Calculated properties

* Al transport along the Σ7 symmetric tilt grain boundary of fcc Ir (boundary plane (321), tilt axis [1̄11]): r²SCAN (remark: this method missed its lab check) activation energy including any defect formation (along [-111]) 2.61 eV, activation energy including any defect formation (along [1-45]) 2.71 eV, activation energy in the easiest direction minus the bulk's -1.49 eV, activation energy in the easiest direction minus the bulk's, plus the segregation energy -1.57 eV
* intragranular diffusion of Ti in bulk Cu: r2SCAN+rVV10 (remark: the same calculation in r2SCAN missed its lab check) activation energy including any defect formation 1.98 eV
* Al diffusion along the (11-22)[1-100] symmetric tilt grain boundary in hcp Ru: r²SCAN (remark: this method missed its lab check) activation energy including any defect formation (along [1-100]) 4.10 eV, activation energy including any defect formation (along [11-2-3]) 3.61 eV, activation energy in the easiest direction minus the bulk's -1.15 eV, activation energy in the easiest direction minus the bulk's, plus the segregation energy -1.46 eV